Computed values

Calculations on the reaction of gaseous MoCl5 with 13/2 SiH2I2(g) to give solid MoSi2, 5/4 SiCl4(g), 13/4 SiI4(g) and 13/2 H2(g) with optB88-vdW//rev-vdW-DF2 (remark: this method missed its lab check, putting depositions too far uphill) yield an electronic reaction energy of -4.44 eV, a reaction free energy with each gas at 1 bar (200 °C) of -5.57 eV, a reaction free energy with each gas at 1 bar (300 °C) of -5.76 eV and a reaction free energy with each gas at 1 bar (400 °C) of -5.97 eV. With RPBE//rev-vdW-DF2, we obtain for the reaction Al(N(CH3)2)3(g) + Ir(CH2CHCH2)(CO)3(g) → IrAl(s) + 3 CH3NCH2(g) + 3/2 C2H4(g) + 3 CO(g) + H2(g) (remark: this method missed its lab check, putting depositions too far uphill) an electronic reaction energy of 3.53 eV, a reaction free energy with each gas at 1 bar (200 °C) of -1.70 eV, a reaction free energy with each gas at 1 bar (300 °C) of -2.65 eV and a reaction free energy with each gas at 1 bar (400 °C) of -3.59 eV. With r²SCAN+rVV10//rev-vdW-DF2, we obtain for the reaction 13/15 Al3Ta(s) + TaI5(g) → 14/15 Ta2Al(s) + 5/3 AlI3(s) (remark: this method missed its lab check, putting depositions too far uphill) an electronic reaction energy of -2.68 eV, a reaction free energy with each gas at 1 bar (200 °C) of -1.86 eV, a reaction free energy with each gas at 1 bar (300 °C) of -1.71 eV and a reaction free energy with each gas at 1 bar (400 °C) of -1.56 eV. Calculations on the reaction Ir(CH2CHCH2)3(g) → Ir(s) + 2 CH2CCH2(g) + 3/2 C2H2(g) + 2 H2(g) with optB88-vdW//rev-vdW-DF2 (remark: this method missed its lab check, putting depositions too far uphill) yield an electronic reaction energy of 5.25 eV, a reaction free energy with each gas at 1 bar (200 °C) of 1.24 eV, a reaction free energy with each gas at 1 bar (300 °C) of 0.54 eV and a reaction free energy with each gas at 1 bar (400 °C) of -0.15 eV. Calculations on the reaction of gaseous TaBr5 with 9/2 SiH3CH3(g) to give solid TaSi2, 5/2 SiBr2(g), 27/4 H2(g) and 9/2 CH3(g) with optB88-vdW//rev-vdW-DF2 (remark: this method missed its lab check, putting depositions too far uphill) yield an electronic reaction energy of 11.99 eV, a reaction free energy with each gas at 1 bar (200 °C) of 6.01 eV, a reaction free energy with each gas at 1 bar (300 °C) of 4.93 eV and a reaction free energy with each gas at 1 bar (400 °C) of 3.85 eV. With rev-vdW-DF2, we obtain for the overall ALD reaction Mo(CH2CHCHCH2)3(g) + 3 CH3CH(CH3)OH(g) → Mo(s) + 3 CH3C(CH3)O(g) + 6 C2H4(g) (remark: this method missed its lab check, putting depositions too far uphill) an electronic reaction energy of 2.41 eV, a reaction free energy with each gas at 1 bar (200 °C) of -2.43 eV, a reaction free energy with each gas at 1 bar (300 °C) of -3.34 eV and a reaction free energy with each gas at 1 bar (400 °C) of -4.23 eV. Calculations on the reaction 5 TaF5(g) + 37/8 Si2Cl6(g) + 111/8 H2(g) → Ta5Si3(s) + 25/4 SiF4(g) + 111/4 HCl(g) with r²SCAN+rVV10//rev-vdW-DF2 (remark: this method missed its lab check, putting depositions too far uphill) yield an electronic reaction energy of 10.27 eV, a reaction free energy with each gas at 1 bar (200 °C) of 3.66 eV, a reaction free energy with each gas at 1 bar (300 °C) of 2.28 eV and a reaction free energy with each gas at 1 bar (400 °C) of 0.92 eV. With optB88-vdW//rev-vdW-DF2, we obtain for the reaction Co(CH2CHCH2)(CO)3(g) + 2 SiH4(g) → CoSi2(s) + 3/2 C2H2(g) + 3 CO(g) + 5 H2(g) (remark: this method missed its lab check, putting depositions too far uphill) an electronic reaction energy of 4.34 eV, a reaction free energy with each gas at 1 bar (200 °C) of -0.22 eV, a reaction free energy with each gas at 1 bar (300 °C) of -1.04 eV and a reaction free energy with each gas at 1 bar (400 °C) of -1.88 eV. Calculations on the reaction Ni(acac)2(g) + 5 AlH(CH3)2(g) → NiAl3(s) + 2 AlH2(acac)(g) + 2/7 CH2CCHCCH(g) + 29/14 H2(g) + 60/7 CH3(g) (acac: acetylacetonate) with rev-vdW-DF2 (remark: this method missed its lab check, putting depositions too far uphill) yield an electronic reaction energy of 10.46 eV, a reaction free energy with each gas at 1 bar (200 °C) of 5.67 eV, a reaction free energy with each gas at 1 bar (300 °C) of 4.86 eV and a reaction free energy with each gas at 1 bar (400 °C) of 4.06 eV. With RPBE//rev-vdW-DF2, we obtain for the reaction Rh(EtCp)(chd)(g) + 13 NH3(g) → Rh(s) + 13 HCN(g) + 43/2 H2(g) (chd: 1,3-cyclohexadiene) (remark: this method missed its lab check, putting depositions too far uphill) an electronic reaction energy of 26.16 eV, a reaction free energy with each gas at 1 bar (200 °C) of 7.95 eV, a reaction free energy with each gas at 1 bar (300 °C) of 5.19 eV and a reaction free energy with each gas at 1 bar (400 °C) of 2.37 eV. With RPBE//rev-vdW-DF2, we obtain for the reaction TiCl4(g) + 5/2 [AlI3]2(g) + 7/2 H2(g) → TiAl(s) + 4 AlClI2(g) + 7 HI(g) (remark: this method missed its lab check, putting depositions too far uphill) an electronic reaction energy of 7.88 eV, a reaction free energy with each gas at 1 bar (200 °C) of 4.38 eV, a reaction free energy with each gas at 1 bar (300 °C) of 3.73 eV and a reaction free energy with each gas at 1 bar (400 °C) of 3.09 eV. Calculations on the reaction Ru(acac)2(CO)2(g) + 6 H2O(g) → Ru(s) + 12 CO(g) + 13 H2(g) (acac: acetylacetonate) with r²SCAN+rVV10//rev-vdW-DF2 (remark: this method missed its lab check, putting depositions too far uphill) yield an electronic reaction energy of 20.65 eV, a reaction free energy with each gas at 1 bar (200 °C) of 5.65 eV, a reaction free energy with each gas at 1 bar (300 °C) of 3.19 eV and a reaction free energy with each gas at 1 bar (400 °C) of 0.71 eV. Calculations on the reaction 2 Ru(acac)2(CO)2(g) + 9 SiH2Cl2(g) → Ru2Si3(s) + 6 SiCl2(g) + 6 C2H2(g) + 12 CO(g) + 14 H2(g) + 6 HCl(g) (acac: acetylacetonate) with RPBE//rev-vdW-DF2 (remark: this method missed its lab check, putting depositions too far uphill) yield an electronic reaction energy of 36.25 eV, a reaction free energy with each gas at 1 bar (200 °C) of 10.06 eV, a reaction free energy with each gas at 1 bar (300 °C) of 5.38 eV and a reaction free energy with each gas at 1 bar (400 °C) of 0.68 eV. Calculations on the reaction WO2Cl2(g) + 5/2 Si2H6(g) → WSi2(s) + SiCl2(g) + 2 SiO(g) + 15/2 H2(g) with optB88-vdW//rev-vdW-DF2 (remark: this method missed its lab check, putting depositions too far uphill) yield an electronic reaction energy of 2.09 eV, a reaction free energy with each gas at 1 bar (200 °C) of -2.06 eV, a reaction free energy with each gas at 1 bar (300 °C) of -2.84 eV and a reaction free energy with each gas at 1 bar (400 °C) of -3.63 eV. With RPBE//rev-vdW-DF2, we obtain for the reaction 2 Co(acac)3(g) + 9 Al(CH3)3(g) → Co2Al9(s) + 1/2 CH3CHCH2(g) + 27/2 C2H4(g) + 12 CO(g) + 33/2 CH4(g) (acac: acetylacetonate) (remark: this method missed its lab check, putting depositions too far uphill) an electronic reaction energy of 6.24 eV, a reaction free energy with each gas at 1 bar (200 °C) of -14.96 eV, a reaction free energy with each gas at 1 bar (300 °C) of -19.03 eV and a reaction free energy with each gas at 1 bar (400 °C) of -23.01 eV. Calculations on the reaction Ni(acac)2(g) + 2 SiH3N(CH3)2(g) → NiSi2(s) + 2 CH3NCH2(g) + 3 C2H2(g) + 4 CO(g) + 8 H2(g) (acac: acetylacetonate) with r²SCAN+rVV10//rev-vdW-DF2 (remark: this method missed its lab check, putting depositions too far uphill) yield an electronic reaction energy of 16.44 eV, a reaction free energy with each gas at 1 bar (200 °C) of 5.23 eV, a reaction free energy with each gas at 1 bar (300 °C) of 3.29 eV and a reaction free energy with each gas at 1 bar (400 °C) of 1.33 eV. With r²SCAN+rVV10//rev-vdW-DF2, we obtain for the reaction Ti(N(CH3)2)3Cp(g) + 3 AlH3(N(CH3)3)(g) → Al3Ti(s) + 3 N(CH3)3(g) + 3 CH3NCH2(g) + 3/2 C2H4(g) + 3/2 H2(g) + 2 CH4(g) (remark: this method missed its lab check, putting depositions too far uphill) an electronic reaction energy of 2.06 eV, a reaction free energy with each gas at 1 bar (200 °C) of -2.75 eV, a reaction free energy with each gas at 1 bar (300 °C) of -3.74 eV and a reaction free energy with each gas at 1 bar (400 °C) of -4.72 eV. Calculations on the reaction 6 Al(CH3CH(CH2)CH3)3(g) + Ru(dmbd)(CO)3(g) → RuAl6(s) + dmbd(g) + 9 CH3CH(CH3)CH3(g) + 9 CH3C(CH2)CH3(g) + 3 CO(g) (dmbd: 2,3-dimethylbutadiene) with r²SCAN+rVV10//rev-vdW-DF2 (remark: this method missed its lab check, putting depositions too far uphill) yield an electronic reaction energy of 0.78 eV, a reaction free energy with each gas at 1 bar (200 °C) of -10.58 eV, a reaction free energy with each gas at 1 bar (300 °C) of -12.79 eV and a reaction free energy with each gas at 1 bar (400 °C) of -14.98 eV. With RPBE//rev-vdW-DF2, we obtain for the reaction 53/16 Mo3Si(s) + SiH3N(CH3)2(g) → 19/16 Mo5Si3(s) + 1/4 Si3N4(s) + 2 Mo2C(s) + 9/2 H2(g) (remark: not checked against measurements) an electronic reaction energy of -0.62 eV, a reaction free energy with each gas at 1 bar (200 °C) of -3.06 eV, a reaction free energy with each gas at 1 bar (300 °C) of -3.41 eV and a reaction free energy with each gas at 1 bar (400 °C) of -3.78 eV. Calculations on the reaction PtF6(g) + 5/4 Si2H6(g) → PtSi(s) + 3/2 SiF4(g) + 15/4 H2(g), per PtF6 consumed with rev-vdW-DF2 (remark: this method missed its lab check, putting depositions too far uphill) yield an electronic reaction energy of -17.95 eV, a reaction free energy with each gas at 1 bar (200 °C) of -19.42 eV, a reaction free energy with each gas at 1 bar (300 °C) of -19.70 eV and a reaction free energy with each gas at 1 bar (400 °C) of -19.98 eV. With r²SCAN+rVV10//rev-vdW-DF2, we obtain for the reaction CoH(PF3)4(g) + 1/2 Si2Cl6(g) + H2(g) → CoSi(s) + 4 PF3(g) + 3 HCl(g) (remark: this method missed its lab check, putting depositions too far uphill) an electronic reaction energy of 4.11 eV, a reaction free energy with each gas at 1 bar (200 °C) of 0.48 eV, a reaction free energy with each gas at 1 bar (300 °C) of -0.21 eV and a reaction free energy with each gas at 1 bar (400 °C) of -0.89 eV. With r²SCAN+rVV10//rev-vdW-DF2, we obtain for the reaction TiCpCl3(g) + 2 SiCl4(g) + 8 H2(g) → TiSi2(s) + 5/2 C2H4(g) + 11 HCl(g) (remark: this method missed its lab check, putting depositions too far uphill) an electronic reaction energy of 9.58 eV, a reaction free energy with each gas at 1 bar (200 °C) of 7.55 eV, a reaction free energy with each gas at 1 bar (300 °C) of 7.06 eV and a reaction free energy with each gas at 1 bar (400 °C) of 6.59 eV. With rev-vdW-DF2, we obtain for the reaction 2 Ni(CH2CHCH2)Cp(g) + SiH4(g) → Ni2Si(s) + 2 CpH(g) + 2 CH3CHCH2(g) (remark: this method missed its lab check, putting depositions too far uphill) an electronic reaction energy of -3.78 eV, a reaction free energy with each gas at 1 bar (200 °C) of -4.39 eV, a reaction free energy with each gas at 1 bar (300 °C) of -4.57 eV and a reaction free energy with each gas at 1 bar (400 °C) of -4.74 eV. Calculations on the reaction 2 Al(CH3CH(CH2)CH3)3(g) + Cu(acac)2(g) → CuAl2(s) + 2 Hacac(g) + 6 CH3C(CH2)CH3(g) + 2 H2(g) (Hacac: acetylacetone (enol), acac: acetylacetonate) with rev-vdW-DF2 (remark: this method missed its lab check, putting depositions too far uphill) yield an electronic reaction energy of 2.39 eV, a reaction free energy with each gas at 1 bar (200 °C) of -3.42 eV, a reaction free energy with each gas at 1 bar (300 °C) of -4.48 eV and a reaction free energy with each gas at 1 bar (400 °C) of -5.53 eV.